DFT results

ordered W₀.₅Mo₀.₅N (Pmm2), under uniaxial strain of +2% in the [100] direction, other dimensions fixed by DFT-PBEsol (remark: doubtful: the average over energy may be far from the value at the Fermi level itself, and can even change the other way) -> D(E) averaged from about 0.2 eV below to about 0.2 eV above EF 0.525 states/eV per atom
Co3PtGeSi3 (R3), +1.5% biaxial strain in the (11-20) plane, other dimensions held by DFT-PBE -> D(E) averaged from about 0.2 eV below to about 0.2 eV above EF 0.474 states/eV per atom, average in-plane normal stress (+ tensile, − compressive) 5.718 GPa
ScTaP₂ (P3̄m1) by DFT-r2SCAN -> D(E) averaged from about 0.2 eV below to about 0.2 eV above EF 0.307 states/eV per atom
B2 NiGa (Pm3̄m) by DFT-PBEsol -> D(E) averaged from about 0.2 eV below to about 0.2 eV above EF 0.426 states/eV per atom, average electron speed at the Fermi level 7.365 10⁵ m/s
HfCo3P2 (P6/mmm) by DFT-PBE -> D(E) averaged from about 0.2 eV below to about 0.2 eV above EF 0.826 states/eV per atom, spin polarization ratio near the Fermi energy 34.78 %, largest local spin magnetic moment μ_spin 0.312 Bohr magnetons
B2 NiMn by WC -> D(E) averaged from about 0.2 eV below to about 0.2 eV above EF 0.759 states/eV per atom, spin polarization ratio near the Fermi energy -66.25 %, largest local spin magnetic moment μ_spin 3.358 Bohr magnetons
HfZrNiSi2 (I-4m2) by DFT (LDA) -> D(E) averaged from about 0.2 eV below to about 0.2 eV above EF 0.846 states/eV per atom
SrAg₂ZrSn₂ (R3m), +1.6% biaxial (0001) strain at constant perpendicular cell length by AM05 -> D(E) averaged from about 0.2 eV below to about 0.2 eV above EF 0.202 states/eV per atom, E_strained − E_unstrained 6.585 meV/atom, average in-plane normal stress (+ tensile, − compressive) 2.466 GPa
Lu₃ScS₄ (Pm3̄m) by DFT (LDA) (remark: doubtful) -> D(E) averaged from about 0.2 eV below to about 0.2 eV above EF 0.430 states/eV per atom
L12 TaCo3 (Pm-3m) by DFT-PBE -> D(E) averaged from about 0.2 eV below to about 0.2 eV above EF 1.002 states/eV per atom, average electron speed at the Fermi level 2.495 10⁵ m/s
AgAlHf2O6 (P4/mmm) by DFT-PBEsol (remark: doubtful) -> D(E) averaged from about 0.2 eV below to about 0.2 eV above EF 0.164 states/eV per atom
Fe3Co2Ni (P-3m1) by DFT-PBEsol -> D(E) averaged from about 0.2 eV below to about 0.2 eV above EF 1.219 states/eV per atom, spin polarization ratio near the Fermi energy -74.78 %, largest local spin magnetic moment μ_spin 2.687 Bohr magnetons